Q: What does SevenNet-l3i5 (machine-learned potential) give for CsRbPdH4 (Pmmm) (remark: without LO-TO splitting)?
A: The highest Γ-point phonon frequency is 1817 1/cm.

Q: What does PET-OMAD-S (machine-learned potential) give for AgRhPbS4 (Imma) (remark: without LO-TO splitting)?
A: The highest Γ-point phonon frequency is 348 1/cm.